formula	symmetry	method	remark	energy of formation [eV/atom]
B2AlSb3	P3m1	DFT-PBE	doubtful: it includes the strain energy of another functional's geometry	0.35
SnOS	P2_13	MACE-MPA-0 (machine-learned potential)	-	-0.90